rev-vdW-DF2 predicts that WSn3S3Se5 in P3m1 (remark: doubtful: it includes the strain energy of another functional's geometry) has an E_form of -0.3 eV atom⁻¹. MS0 predicts that ScAs3Se4Te2 in Cm (remark: doubtful: it includes the strain energy of another functional's geometry) has an E_form of -0.4 eV atom⁻¹. PET-OMAD-S (machine-learned potential) predicts that Na₂Ag₂SeTe in P-6m2 has an E_form of -0.5 eV atom⁻¹. WC gives CaLaRhNi in Amm2 (remark: doubtful: it includes the strain energy of another functional's geometry) an E_form of -0.4 eV atom⁻¹.